According to r2SCAN+SOC, a (100)-oriented Ba₂Cu₄Zn₅ surface [C2/m, monoclinic] (15.3 Å thick film) (remark: doubtful: it includes the strain energy of another functional's geometry) has a specific surface energy of 1.00 J m⁻².
At the MACE-MPA-0 (machine-learned potential) level, a (100)-oriented HfNb₂Sn surface [P2₁/m, monoclinic] (8.5 Å thick film) shows a specific surface energy of 1.80 J m⁻².
At the r²SCAN level, the (110) surface of PdAu3Al [C2/m] (11.4 Å film) shows a specific surface energy of 1.21 J m⁻².
According to MACE-MPA-0 (machine-learned potential), a (11-20)-oriented Ga₅N₂As₂Sb surface [R3m, rhombohedral] (7.4 Å thick film) has a specific surface energy of 0.06 J m⁻².
At the r2SCAN+SOC level, a (10-10)-oriented CaPb₂Te₃ surface [P-3m1, trigonal] (11.8 Å thick film) (remark: doubtful: it includes the strain energy of another functional's geometry) shows a specific surface energy of 0.43 J m⁻².
At the r²SCAN level, a (110)-oriented IrCuAl₂ surface [Cmme, orthorhombic] (4.3 Å thick film) shows a specific surface energy of 1.76 J m⁻².
At the PET-OMat-S (machine-learned potential) level, a (100)-oriented AgMnO₂ surface [C2/m, monoclinic] (10.7 Å thick film) (remark: not the ground state) shows a specific surface energy of 0.32 J m⁻².
According to PET-OMAD-S (machine-learned potential), a (110)-oriented Sc₂PdCu surface [P4/mmm, tetragonal] (4.6 Å thick film) has a specific surface energy of 1.20 J m⁻².
According to HSE, a (11-20)-oriented TiWN₂ surface [P3m1, trigonal] (6.1 Å thick film) (remark: doubtful: it includes the strain energy of another functional's geometry) has a specific surface energy of 1.23 J m⁻².
At the GGA-PBEsol level, a (110)-oriented Ag₂CuIn₄ surface [C2/m, monoclinic] (12.2 Å thick film) shows a specific surface energy of 0.88 J m⁻².
According to PBEsol+SOC, a (001)-oriented rock-salt CrN surface [Fm-3m, cubic] (4.1 Å thick film) (remark: not the ground state) has a specific surface energy of 0.90 J m⁻².
According to MACE-MPA-0 (machine-learned potential), a (110)-oriented Ag₄Zn surface [C2/m, monoclinic] (10.2 Å thick film) has a specific surface energy of 0.89 J m⁻².